First-principles data

r2SCAN shifted to the HSE06 gap predicts that Rb3EuV2O8 [No. 164] has a n(0) of 1.77, a high-frequency dielectric constant of 3.12, a refractive index n (λ = 589 nm) of 1.80, a long-wavelength birefringence of 0.029, a birefringence at 589 nm of 0.023 and an Abbe value of 29.
r2SCAN+rVV10 shifted to the HSE06 gap predicts that TlPuGeS4 [No. 2] has a n(0) of 2.38, a high-frequency dielectric constant of 5.65, a refractive index n (λ = 589 nm) of 2.50, a long-wavelength birefringence of 0.099, a birefringence at 589 nm of 0.118 and a direct optical absorption onset E_onset at 1 μm⁻¹ of 2.56 eV.
r2SCAN shifted to the HSE06 gap gives Li6ReO6 [No. 2] a n(0) of 2.08, a high-frequency dielectric constant of 4.35, a refractive index n (λ = 589 nm) of 1.28, a long-wavelength birefringence of 0.122, a birefringence at 589 nm of 0.502 and a direct optical absorption onset E_onset at 1 μm⁻¹ of 1.65 eV.
r2SCAN+rVV10 shifted to the HSE06 gap gives Na4La3BiS8 [No. 166] a n(0) of 2.38, a high-frequency dielectric constant of 5.66, a refractive index n (λ = 589 nm) of 2.53, a long-wavelength birefringence of 0.146, a birefringence at 589 nm of 0.184 and an Abbe value of 12.
r2SCAN+rVV10 shifted to the HSE06 gap gives Li2YCl5 [No. 63] a n(0) of 1.69, a high-frequency dielectric constant of 2.84, a refractive index n (λ = 589 nm) of 1.71, a long-wavelength birefringence of 0.043, a birefringence at 589 nm of 0.046 and an Abbe value of 41.
r2SCAN+rVV10 shifted to the HSE06 gap gives Cs2NaTl3Cl6 [C2/m] a n(0) of 1.83, a high-frequency dielectric constant of 3.33, a refractive index n (λ = 589 nm) of 1.87, a long-wavelength birefringence of 0.011, a birefringence at 589 nm of 0.012 and an Abbe value of 26.
r2SCAN+U+rVV10 shifted to the HSE06 gap predicts that KTlV2Br8 [No. 148] has a n(0) of 1.86, a high-frequency dielectric constant of 3.48, a refractive index n (λ = 589 nm) of 1.93, a long-wavelength birefringence of 0.015, a birefringence at 589 nm of 0.014 and an Abbe value of 16.
r2SCAN shifted to the HSE06 gap gives PdInF6 [P-1] a n(0) of 1.70, a high-frequency dielectric constant of 2.88, a refractive index n (λ = 589 nm) of 1.75, a long-wavelength birefringence of 0.083, a birefringence at 589 nm of 0.095 and a direct optical absorption onset E_onset at 1 μm⁻¹ of 3.18 eV.
r2SCAN+rVV10 shifted to the HSE06 gap predicts that CsSb4O6Br [No. 191] has a n(0) of 1.97, a high-frequency dielectric constant of 3.87, a refractive index n (λ = 589 nm) of 2.04, a long-wavelength birefringence of 0.141, a birefringence at 589 nm of 0.168 and an Abbe value of 19.
r2SCAN shifted to the HSE06 gap + SOC predicts that BiInS2 [No. 160] has a n(0) of 4.33, a high-frequency dielectric constant of 18.7, a refractive index n (λ = 589 nm) of 4.03, a long-wavelength birefringence of 0.152, a birefringence at 589 nm of 0.210 and a direct optical absorption onset E_onset at 1 μm⁻¹ of 0.34 eV.
r2SCAN shifted to the HSE06 gap predicts that CsNa2CrH6 [No. 58] has a n(0) of 1.76, a high-frequency dielectric constant of 3.10, a refractive index n (λ = 589 nm) of 1.81, a long-wavelength birefringence of 0.014, a birefringence at 589 nm of 0.016 and an Abbe value of 24.
r2SCAN shifted to the HSE06 gap gives RuTeSe [No. 198] a n(0) of 3.84, a high-frequency dielectric constant of 14.8, a refractive index n (λ = 589 nm) of 4.75, a direct optical absorption onset E_onset at 1 μm⁻¹ of 1.78 eV, a theoretical absorption onset energy minus bandgap of 0.58 eV and a direct optical absorption onset E_onset at 10 μm⁻¹ of 2.31 eV.
r2SCAN shifted to the HSE06 gap + SOC predicts that PbSe3 [No. 11] has a n(0) of 4.32, a high-frequency dielectric constant of 18.6, a refractive index n (λ = 589 nm) of 4.09, a long-wavelength birefringence of 0.508, a birefringence at 589 nm of 1.473 and a direct optical absorption onset E_onset at 1 μm⁻¹ of 0.56 eV.
r2SCAN+rVV10 shifted to the HSE06 gap predicts that CaAu2SnS4 [No. 23] has a n(0) of 2.53, a high-frequency dielectric constant of 6.40, a refractive index n (λ = 589 nm) of 2.72, a long-wavelength birefringence of 0.178, a birefringence at 589 nm of 0.189 and a direct optical absorption onset E_onset at 1 μm⁻¹ of 2.93 eV.
r2SCAN shifted to the HSE06 gap + SOC gives BiCdNpO6 [No. 163] a n(0) of 2.46, a high-frequency dielectric constant of 6.07, a refractive index n (λ = 589 nm) of 2.60, a long-wavelength birefringence of 0.043, a birefringence at 589 nm of 0.061 and a direct optical absorption onset E_onset at 1 μm⁻¹ of 1.86 eV.
r2SCAN+rVV10 shifted to the HSE06 gap predicts that TlAuTc2O8 [No. 12] has a n(0) of 2.51, a high-frequency dielectric constant of 6.31, a refractive index n (λ = 589 nm) of 3.53, a long-wavelength birefringence of 0.405, a birefringence at 589 nm of 2.351 and a direct optical absorption onset E_onset at 1 μm⁻¹ of 1.65 eV.
r2SCAN+rVV10 shifted to the HSE06 gap predicts that RhGeS3 [No. 12] has a n(0) of 3.32, a high-frequency dielectric constant of 11.0, a refractive index n (λ = 589 nm) of 2.84, a long-wavelength birefringence of 0.985, a birefringence at 589 nm of 1.065 and a direct optical absorption onset E_onset at 1 μm⁻¹ of 1.25 eV.
r2SCAN shifted to the HSE06 gap predicts that Nd(IO3)3 [No. 14] has a n(0) of 2.01, a high-frequency dielectric constant of 4.05, a refractive index n (λ = 589 nm) of 2.06, a long-wavelength birefringence of 0.100, a birefringence at 589 nm of 0.111 and an Abbe value of 28.
r2SCAN shifted to the HSE06 gap gives RbGaH2AsO4F3 [No. 15] a n(0) of 1.52, a high-frequency dielectric constant of 2.31, a refractive index n (λ = 589 nm) of 1.53, a long-wavelength birefringence of 0.052, a birefringence at 589 nm of 0.053 and an Abbe value of 73.
r2SCAN+rVV10 shifted to the HSE06 gap gives CsZnNpTe3 [No. 63] a n(0) of 2.55, a high-frequency dielectric constant of 6.51, a refractive index n (λ = 589 nm) of 2.67, a long-wavelength birefringence of 0.315, a birefringence at 589 nm of 0.355 and a direct optical absorption onset E_onset at 1 μm⁻¹ of 1.65 eV.
r2SCAN shifted to the HSE06 gap predicts that KNa2HfF8 [No. 10] has a n(0) of 1.43, a high-frequency dielectric constant of 2.05, a refractive index n (λ = 589 nm) of 1.45, a long-wavelength birefringence of 0.159, a birefringence at 589 nm of 0.197 and an Abbe value of 28.
r2SCAN shifted to the HSE06 gap gives AgSnAsS4 [No. 74] a n(0) of 3.12, a high-frequency dielectric constant of 9.72, a refractive index n (λ = 589 nm) of 3.71, a long-wavelength birefringence of 0.059, a birefringence at 589 nm of 0.043 and a direct optical absorption onset E_onset at 1 μm⁻¹ of 1.73 eV.
r2SCAN shifted to the HSE06 gap gives Mg2Hg2SF6 [No. 227] a n(0) of 1.80, a high-frequency dielectric constant of 3.24, a refractive index n (λ = 589 nm) of 1.83, an Abbe value of 33, a direct optical absorption onset E_onset at 1 μm⁻¹ of 5.15 eV and a theoretical absorption onset energy minus bandgap of 0.84 eV.
r2SCAN+U shifted to the HSE06 gap gives CdNiF6 [R-3] a n(0) of 1.81, a high-frequency dielectric constant of 3.29, a refractive index n (λ = 589 nm) of 1.88, a long-wavelength birefringence of 0.022, a birefringence at 589 nm of 0.028 and an Abbe value of 15.